Calculated properties

Q: What does HSE06 ΔSCF on r2SCAN geometries give for an In atom (neighbours O at 2.02, 2.10, 2.18 and 2.23 Å; H at 1.88 Å; nearest metal In at 3.24 Å; 1.88 Å from the defect) at an O vacancy holding two H (charge 0; as two H on metals; the missing O was bonded to 4 In; nearest metals In at 2.1 Å, In at 2.3 Å, In at 2.3 Å, In at 2.5 Å and Zn at 3.5 Å) in amorphous InGaZnO4 of low density (5.53 g/cm³) (remark: not checked against measurements; a learned potential made the glass; the structure isn't a minimum in HSE06)?
A: The core-level In 3d binding-energy shift (relative to its element's mean in the defect-free film) is 0.20 eV.

Task: estimate the r2SCAN ΔSCF result for the nearest metal to an H on metal at an O vacancy holding two H (charge 0) in amorphous oxide with a metal composition of In:Ga:Zn = 2:1:1 (remark: not checked against measurements; a learned potential made the glass; some sites include a lasting rearrangement of the glass).
Answer: core-level In 3d binding-energy shift (relative to its element's mean in the defect-free film, highest of 5 sites where that is In) 0.64 eV and scatter (1σ) of the core-level In 3d binding-energy shift (over 5 sites where that is In) 0.21 eV